Simulation summary

TASK run on H interstitial near the amorphous Al₂O₃/bixbyite In₂O₃(001) interface, 1.2 Å into the amorphous Al2O3 from interface 1, bonded to 1 O at charge +1, bonded to 2 In at charge -1 (remark: one site in one model; one charge is only metastable; the same calculation in HSE06 missed its lab check) finished: ε(+1/0) − E_VBM of bixbyite In₂O₃ = 5.30 eV